First-principles data

Calculations on Cu2Ni(1 0 0) (Immm) (film thickness 6.2 Å) with SevenNet-0 (machine-learned potential) yield a surface formation energy of 1.8 J/m². With WC, we obtain for the (1 1 1) surface of SrH2 (strontium dihydride) (Fm-3m) (film thickness 10.2 Å) (remark: doubtful: it includes the strain energy of another functional's geometry) a surface formation energy of 0.3 J/m². With MACE-MPA-0 (machine-learned potential), we obtain for Ni2HfSb(10-10) (P63/mmc) (film thickness 10.8 Å) a surface formation energy of 1.9 J/m². Calculations on ordered NiGe0.5Si0.5(1 0 0) (Pmn21) (film thickness 10.2 Å) with GGA-PBE yield a surface formation energy of 1.6 J/m².